First-principles data

compound	symmetry	system	functional	remark	result
H interstitial in amorphous In-Ga-Zn-O (In:Ga:Zn = 3:1:1)	-	168-atom supercell, sample 5	r²SCAN + transition-state theory	a learned potential made the glass; the activation energy is too high, to judge by measurements	activation energy of the defect's diffusivity (charge +1, 100 to 400 °C) 1.06 eV; log10 of the diffusivity's Arrhenius prefactor in cm²/s (charge +1, 100 to 400 °C) -1.6
Cu(CF3C(O)CC(CF3)O)(vtms) adsorbed on Al/Cu-terminated η2-CuAl(001) (axes b < c < a)	-	vtms: vinyltrimethylsilane, SiC5H12	rev-vdW-DF2	-	shortest bond from adsorbate Cu to surface Al 2.46 Å; shortest bond from adsorbate Cu to surface Cu 2.50 Å; shortest bond from adsorbate C to surface Al 2.06 Å; shortest bond from adsorbate O to surface Al 1.79 Å; longest Cu-C bond length within the adsorbate 2.36 Å; longest C-C bond length within the adsorbate 1.56 Å
Hf(NH₃)Cl₃ on the Hf/N-terminated (100) surface of HfN	-	-	r²SCAN+rVV10//rev-vdW-DF2	the same calculation in rev-vdW-DF2 missed its lab check	formation energy (against Hf(s), HCl(g), NH3(g) and H2(g)) -8.64 eV
H adatom on Ti(0001)	-	hydrogen coverage of 1.9 nm⁻², most stable position	rev-vdW-DF2	magnetic, but relaxed without spin	largest displacement of a host atom 0.07 Å; strain energy of the host lattice 0.03 eV
CFO* dissociation to CO* + F* at the (111) surface of platinum	-	-	harmonic transition-state theory on optB88-vdW//rev-vdW-DF2	the same calculation in rev-vdW-DF2 missed its lab check on barriers	log10 of the forward rate constant in s⁻¹ (200 °C) 9.8; log10 of the forward rate constant in s⁻¹ (300 °C) 10.3; log10 of the forward rate constant in s⁻¹ (400 °C) 10.7; log10 of the backward rate constant in s⁻¹ (300 °C, per site at unit coverages) 8.8
interstitial oxygen close to the interface of a-HfO₂ on 1L WS₂	-	0.3 Å into the monolayer WS2 from interface 1, bonded to 3 Hf at charge +1, bonded to 3 Hf at charge -2	HSE06+D3(BJ)	one site in one model; includes a wider rearrangement of the stack; the defect moves or rebonds away from this site; not converged with the cell's size; its depth differs with its charge; this method missed its lab check	effective correlation energy U (charge 0) 3.41 eV; effective correlation energy U (charge -1) -2.22 eV
monoclinic Ga₂O₃	-	defect pair of a Ga vacancy and N incorporated on the O sublattice, 4 O around the Ga site (mean 1.84 Å) and 3 Ga around the O site (mean 1.87 Å), M = 1 μ_B for charge +1, 2 μ_B for charge 0, charge +1 in its metastable form	HSE06	it has rearranged away from the named sites; the same atoms are lower as another defect; one charge is never the lowest (negative U)	transition level above valence band (+1/0) 2.77 eV; transition level below conduction band (+1/0) 1.44 eV
layered hexagonal (held flat) GaN with P on 2.08% of the anion sites	-	stress-free, Ga48PN47 cell	PBEsol	not checked against measurements	lattice constant a 3.317 Å; lattice constant c 4.785 Å
galena (PbS)	-	Ar at an interstitial site, atoms exchanged with reservoirs of the pure elements	HSE06	a lower state may be missing; not checked against measurements	formation energy with Fermi level in mid gap 3.42 eV; most stable charge with Fermi level in mid gap 0.00 e; formation energy with Fermi level at valence band top (charge 0) 3.42 eV
pristine Mo(110) slab	-	band of the C-H stretch of CH bonded to two C and Ru (5 modes per cell) at the reacting site after the step RuCp2 → Ru(C5H5)* + C5H5*, lateral cell size 1.1 nm²	PBEsol	not checked against measurements; the product may have lower forms	infrared intensity (per cell, field normal to the surface) 1.4 km/mol
ordered Hf₀.₅Zr₀.₅O₂	Pc	Hf vacancy, total magnetization (μB): 0 for q = -2, 1 for q = -3, metastable minimum for q = -3	HSE06	one charge is never the lowest (negative U)	mass-weighted displacement ΔQ between the charge states (-2/-3) 5.58 amu^½ Å; largest displacement of an atom between the charge states (-2/-3) 1.07 Å
Zr solute atom in the Σ9 (114)/[11̄0] symmetric tilt GB of face-centred cubic Cu	-	1 solute atom per 1.08 nm²	r2SCAN	only its sign was checked against measurements	Rice-Wang change in the work of separation per solute atom (negative if embrittling) (solute at its most stable site on either fracture surface) 0.24 eV; change in the work of separation per area (solute at its most stable site on either fracture surface) 0.04 J/m²
amorphous multicomponent oxide with In, Ga and Zn cations in a mole ratio of 1:4:1	-	O atom (bonded to 2 Ga and 1 Zn; to 3 Ga and 1 Zn without the defect; 2.78 Å from the defect) at an O vacancy holding one H (charge -1; as H on metal; the missing O was bonded to 1 In and 3 Ga; nearest metals Ga at 1.8 Å, Ga at 2.0 Å, In at 2.5 Å, Ga at 2.5 Å and Ga at 3.1 Å)	r2SCAN	such values missed their lab check; a learned potential made the glass; metals trap two of the electrons, and in HSE06 such forms are almost never as stable as charge +1	quadrupole coupling C_Q of ¹⁷O 4.23 MHz; field-gradient asymmetry η 0.65
O vacancy next to 2 substitutional N on 2 neighboring O sites, near the interface of amorphous HfO₂ on amorphous In₃GaZn₂O₈	-	in the amorphous In₃GaZn₂O₈, 0.5 Å away from interface 1	r2SCAN	one site in one model; one charge is only metastable; involves a charge at which two N have bonded as N2 or its anion; the defect moves or rebonds away from this site; a nearby site is lower; a lower state of another sort isn't counted; the same calculation in HSE06 missed its lab check	transition level above valence band of amorphous In3GaZn2O8 (+5/+4) 3.14 eV
diamond-cubic Ge	Fd3̄m	substitutional Cd, at the measured lattice, charge -1, spin 1/2, about Cs symmetry, nucleus: Ge with 4 Ge at 2.44 to 2.45 Å, 3.92 Å from the atom with the most spin	HSE06	probably depends on the cell's size; sensitive to the k-mesh; the isotropic part lacks core polarization	principal ⁷³Ge hyperfine value (smallest in size) -2.09 MHz; principal ⁷³Ge hyperfine value (middle in size) -2.15 MHz; principal ⁷³Ge hyperfine value (largest in size) -7.24 MHz
amorphous multicomponent oxide with In, Ga and Zn cations in a mole ratio of 10:1:1	-	In atom (bonded to 5 O at 2.02 to 2.24 Å), melt-quench model no. 7, without defects	r2SCAN	such values missed their lab check, which had only other elements; a learned potential made the glass	quadrupole coupling C_Q of ¹¹⁵In -224 MHz; field-gradient asymmetry η 0.79